When an O atom (bonded to 3 Ga; 2.45 Å from the defect) at interstitial H (charge -1; as H on metal; nearest metals Ga at 1.6 Å, Ga at 1.9 Å, Ga at 2.6 Å, Ga at 2.9 Å and Ga at 3.0 Å) in amorphous In-Ga oxide (In:Ga = 1:5) is calculated with DFT (r2SCAN) (remark: such values missed their lab check; a learned potential made the glass; usually not the lowest form at this charge), the nuclear quadrupole coupling constant C_Q of ¹⁷O is 6.29 MHz and the asymmetry parameter η of the electric field gradient tensor is 0.77.
We ran HSE06 on r2SCAN geometries on an O atom (bonded to 3 Ga at 1.84 to 1.91 Å) in a-GaZnO (Ga:Zn = 2:1) (pristine, quenched model 3) (remark: such values missed their lab check; a learned potential made the glass) and found that its nuclear quadrupole coupling constant C_Q of ¹⁷O is 5.03 MHz.